DFT results

cubic Au(111) on an orthorhombic TiGe₂(010) substrate; r2SCAN+rVV10; work of separation: 2.31 J/m²; shortest distance across: 2.50 Å; contact potential: 0.596 eV
P63mc ZnO(11-20) on P-3m1 Ba5Ta4O15(0001); r2SCAN+rVV10; work of separation: 0.869 J/m²; shortest distance across: 2.04 Å; interface dipole: 2.33 eV
cubic Pt(110) on an orthorhombic Ru₅Si₃(110) substrate; r2SCAN+rVV10; work of separation: 5.22 J/m²; shortest distance across: 2.22 Å; contact potential: 0.723 eV
cubic CaO(100) on a tetragonal Ca₄P₂O(001) substrate; r2SCAN+rVV10; work of separation: 0.633 J/m²; shortest distance across: 2.40 Å; interface dipole: -1.01 eV
cubic NaF(100) on a hexagonal WS₂(0001) substrate; r2SCAN+rVV10; work of separation: 0.249 J/m²; shortest distance across: 3.01 Å; interface dipole: -0.399 eV
Pnma SrHfO3(001) on F-43m AlAs(110); r2SCAN+rVV10; work of separation: 1.86 J/m²; shortest distance across: 1.78 Å; interface dipole: -1.62 eV
cubic Au(111) on an orthorhombic TiSi(110) substrate; r2SCAN+rVV10; work of separation: 2.61 J/m²; shortest distance across: 2.43 Å; contact potential: 1.12 eV
cubic KCl(100) on a cubic TmNiSb(100) substrate; r2SCAN+rVV10; work of separation: 0.714 J/m²; shortest distance across: 2.67 Å; interface dipole: -2.51 eV
tetragonal Ti₅Se₄(100) on an orthorhombic Zn₂SnO₄(010) [spinel (110)] substrate; r2SCAN+rVV10 (remark: this method failed a lab check: work of separation); work of separation: 1.97 J/m²
tetragonal Zr₃Si(110) on a tetragonal Zr₃Ge(110) substrate, fit 2; r2SCAN+rVV10; work of separation: 4.12 J/m²; shortest distance across: 2.74 Å; contact potential: -0.132 eV
P63/mmc Na3Sb(10-10) on Cmc21 Zn2PN3(100); r2SCAN+rVV10; work of separation: 0.712 J/m²; shortest distance across: 2.23 Å; interface dipole: -1.00 eV
cubic SrF₂(110) on a cubic ZnAl₂O₄(110) substrate; r2SCAN+rVV10; work of separation: 1.08 J/m²; shortest distance across: 1.89 Å; interface dipole: -1.83 eV
cubic BaF₂(110) on a monoclinic Ba₂TiO₄(101̄) substrate; r2SCAN+rVV10; work of separation: 0.878 J/m²; shortest distance across: 2.58 Å; interface dipole: -0.384 eV
cubic Co₂FeAl(100) on a tetragonal MgH₂(100) substrate; r2SCAN+rVV10 (remark: this method failed a lab check: work of separation); work of separation: 1.86 J/m²
Pbam Y4C5(100) on Pm-3m SrHg(110); r2SCAN+rVV10; work of separation: 1.22 J/m²; shortest distance across: 2.68 Å; contact potential: 0.510 eV
Pnma LaCrO3(001) on Pm-3m LaAlO3(110); r2SCAN+rVV10; work of separation: 3.87 J/m²; shortest distance across: 1.89 Å; interface dipole: 0.0295 eV